Calculated properties

[r2SCAN] amorphous InGaZnO4 of low density (4.75 g/cm³), Zn atom (bonded to 4 O; 3.51 Å from the defect) at interstitial H (charge -1; as H on metal; nearest metals Ga at 1.6 Å, Ga at 3.3 Å, Zn at 3.5 Å, Zn at 3.5 Å and Ga at 3.6 Å) (remark: such values missed their lab check; a learned potential made the glass; usually not the lowest form at this charge; includes a lasting rearrangement of the glass): nuclear quadrupole coupling constant C_Q of ⁶⁷Zn = 18.2 MHz, asymmetry parameter η of the electric field gradient tensor = 0.75